formula & case & functional & remark & A$_{iso}$(¹³C) [MHz] & anisotropic ¹³C HFC A$_{aniso}$ (A∥ = A$_{iso}$ + 2A_aniso) [MHz] \\
\hline
zincblende CSi & silver-for-silicon substitution (Ag$_{Si}$), 3C polytype, charge -2, spin 1/2, about C3v symmetry, nucleus: C with 4 Si at 1.87 to 1.91 Å, 2.9 Å from the atom with the most spin, mean of 3 alike & r2SCAN on HSE06 geometries & in a test radical the isotropic part was over 25% off the all-electron value & 16.7 & 3.61 \\